{"compound": "alpha-trisilicon tetranitride", "method": "r2SCAN", "a-axis thermal pressure coefficient at 300 K [MPa/K]": 0.82, "∂P_b/∂T at constant strain at 300 K [MPa/K]": 0.82, "thermal pressure slope ∂P_th/∂T along c at 300 K [MPa/K]": 0.87}
{"compound": "tetrataenite (FeNi)", "method": "r2SCAN", "a-axis thermal pressure coefficient at 300 K [MPa/K]": 8.1, "∂P_b/∂T at constant strain at 300 K [MPa/K]": 8.1, "thermal pressure slope ∂P_th/∂T along c at 300 K [MPa/K]": 5.6}
{"compound": "YIr3B2", "space_group": "P6/mmm", "method": "r2SCAN", "a-axis thermal pressure coefficient at 300 K [MPa/K]": 5.8, "∂P_b/∂T at constant strain at 300 K [MPa/K]": 5.8, "thermal pressure slope ∂P_th/∂T along c at 300 K [MPa/K]": 8.1}
{"compound": "β-elemental tin", "space_group": "I41/amd", "method": "r2SCAN", "a-axis thermal pressure coefficient at 300 K [MPa/K]": 2.9, "∂P_b/∂T at constant strain at 300 K [MPa/K]": 2.9, "thermal pressure slope ∂P_th/∂T along c at 300 K [MPa/K]": 4.3}
{"compound": "LaFe2P2", "space_group": "I4/mmm", "method": "r2SCAN", "a-axis thermal pressure coefficient at 300 K [MPa/K]": 3.7, "∂P_b/∂T at constant strain at 300 K [MPa/K]": 3.7, "thermal pressure slope ∂P_th/∂T along c at 300 K [MPa/K]": 2.5}
{"compound": "ordered Ge0.25Si0.75", "space_group": "P-4m2", "method": "r2SCAN", "a-axis thermal pressure coefficient at 300 K [MPa/K]": 0.98, "∂P_b/∂T at constant strain at 300 K [MPa/K]": 0.98, "thermal pressure slope ∂P_th/∂T along c at 300 K [MPa/K]": 0.98}
{"compound": "SrNi2P4", "space_group": "Fddd", "method": "r2SCAN", "a-axis thermal pressure coefficient at 300 K [MPa/K]": 3.5, "∂P_b/∂T at constant strain at 300 K [MPa/K]": 3.9, "thermal pressure slope ∂P_th/∂T along c at 300 K [MPa/K]": 2.9}
{"compound": "SrCo6O11", "space_group": "P63/mmc", "method": "r²SCAN+U", "a-axis thermal pressure coefficient at 300 K [MPa/K]": 3.9, "∂P_b/∂T at constant strain at 300 K [MPa/K]": 3.9, "thermal pressure slope ∂P_th/∂T along c at 300 K [MPa/K]": 4.7}
{"compound": "ZnGaAlO4", "space_group": "Imma", "method": "r2SCAN", "a-axis thermal pressure coefficient at 300 K [MPa/K]": 3.7, "∂P_b/∂T at constant strain at 300 K [MPa/K]": 3.7, "thermal pressure slope ∂P_th/∂T along c at 300 K [MPa/K]": 3.8}
{"compound": "BaZrN2", "space_group": "P4/nmm", "method": "r2SCAN", "a-axis thermal pressure coefficient at 300 K [MPa/K]": 2.6, "∂P_b/∂T at constant strain at 300 K [MPa/K]": 2.6, "thermal pressure slope ∂P_th/∂T along c at 300 K [MPa/K]": 2.3}
{"compound": "Be2SnGeAs4", "space_group": "I-4", "method": "r2SCAN", "a-axis thermal pressure coefficient at 300 K [MPa/K]": 1.3, "∂P_b/∂T at constant strain at 300 K [MPa/K]": 1.3, "thermal pressure slope ∂P_th/∂T along c at 300 K [MPa/K]": 1.4}
{"compound": "CaBe2N2", "space_group": "I4/mcm", "method": "r2SCAN", "a-axis thermal pressure coefficient at 300 K [MPa/K]": 1.7, "∂P_b/∂T at constant strain at 300 K [MPa/K]": 1.7, "thermal pressure slope ∂P_th/∂T along c at 300 K [MPa/K]": 3.7}
{"compound": "ditungsten nitride", "space_group": "P63/mmc", "method": "r2SCAN", "a-axis thermal pressure coefficient at 300 K [MPa/K]": 5.7, "∂P_b/∂T at constant strain at 300 K [MPa/K]": 5.7, "thermal pressure slope ∂P_th/∂T along c at 300 K [MPa/K]": 4.0}